{"compound": "cesium gold chloride (CsAuCl3)", "space_group": "Pm-3m", "system": "DFT-r2SCAN optimised crystal structure", "method": "PBEsol + Boltzmann transport with a constant mean free path", "remark": "the same calculation in r2SCAN missed its lab check; without dispersion, so weakly bound layers or chains may lie too far apart", "apparent charge-carrier density from the modulus of the mean Hall constant at 295 K [×10²² cm⁻³]": 1.25, "μ_Hall/ℓ (T = 295 K, MFP ℓ in nm) [cm²/Vs]": 1.64}
{"compound": "Ir2Al9 intermetallic", "space_group": "P21/c", "system": "r2SCAN-optimized geometry with lattice parameters a < b < c", "method": "r2SCAN + SOC + Boltzmann transport with a constant mean free path", "remark": "the same calculation in r2SCAN missed its lab check", "apparent charge-carrier density from the modulus of the mean Hall constant at 295 K [×10²² cm⁻³]": 2.94, "μ_Hall/ℓ (T = 295 K, MFP ℓ in nm) [cm²/Vs]": 0.689}